r2SCAN meta-GGA gives intermetallic VNi6Zn (space group P4/mmm) a plasma energy of 2.63 eV, a square root of the mean-square Fermi velocity of 2.22 ×10⁵ m/s, a product of resistivity and mean free path of 19.7 ×10⁻¹⁶ Ω m², a smallest intraband plasma frequency of 2.21 eV, a largest principal plasma frequency of 2.82 eV and an electrical resistivity times electron mean free path (ρ·λ) for transport along the best axis of 18.0 ×10⁻¹⁶ Ω m².
r2SCAN meta-GGA predicts that Sc4GeTe3 (space group I4/mmm) has a plasma energy of 3.49 eV, a square root of the mean-square Fermi velocity of 4.89 ×10⁵ m/s, a product of resistivity and mean free path of 20.8 ×10⁻¹⁶ Ω m², a smallest intraband plasma frequency of 2.43 eV, a largest principal plasma frequency of 3.91 eV and an electrical resistivity times electron mean free path (ρ·λ) for transport along the best axis of 17.1 ×10⁻¹⁶ Ω m².